DFT results

[r²SCAN] Sr3Ti2SnO9 [P-3m1], -2.4% uniaxial strain along [11-20]: total (electronic + ionic) dielectric constant = 84.8
[PBEsol] rhombohedral RbLaTl2Br6 [#146]: total (electronic + ionic) dielectric constant = 8.7